DFT results

[SevenNet-0 (machine-learned potential)] Ce-Ag-Cd compound CeAg₂Cd in Fm3̄m, at the lattice parameters of CeAg₂In (remark: without LO-TO splitting): ω_max(Γ) = 95 cm^-1